First-principles data

We ran r2SCAN+rVV10//rev-vdW-DF2 on the reaction SiH4* → SiH3* + H* on Si-terminated NiSi2(111) precovered with 7.8 CO per nm² (1.15 nm² cell) (remark: the same calculation in rev-vdW-DF2 missed its lab check on clean surfaces' barriers; the surface itself rearranges; the layer rearranges into a lower form than its reference; an adsorbed state may be short-lived; the layer has a lower arrangement that the search missed; counts from the reactant's rearranged layer; the top may be too high, as its layer is in a higher form than the reactant's; the layer is metastable; only an estimate, as no saddle converged) and found that its activation barrier relative to the adsorbed reactant is 0.79 eV.
When the reaction TiI4* → TiI3* + I* on Si-terminated C54-TiSi2(111) precovered with 5.9 I per nm² (1.36 nm² cell) is calculated with RPBE//rev-vdW-DF2 (remark: the layer has a lower arrangement that the search missed; the surface itself rearranges; only an estimate, as no saddle converged; the reactant is unbound in this method, so this means little), the activation barrier relative to the adsorbed reactant is 4.28 eV.
We ran RPBE//rev-vdW-DF2 on the dissociation of adsorbed (CH3)3CNH2 into adsorbed CH3C(CH2)(CH3)NH2 and H on Ir(111) at an EtCp precoverage of 1.9 nm⁻² (1.61 nm² cell) and found that its activation barrier relative to the adsorbed reactant is 1.28 eV.
When the reaction Ni(CH2CHCH2)(Cp)* → Ni(CH2CHCH2)* + (Cp)* on Ni/Si-terminated NiSi(111) precovered with 5.2 Cl per nm² (1.16 nm² cell) is calculated with RPBE//rev-vdW-DF2 (remark: the saddle has no imaginary mode on a rigid slab; the layer rearranges into a higher form than its reference, and a lower one may exist; the search may have missed a lower arrangement of the layer; DFT didn't follow the whole path; the reactant is unbound in this method, so this means little), the activation barrier relative to the adsorbed reactant is 1.87 eV.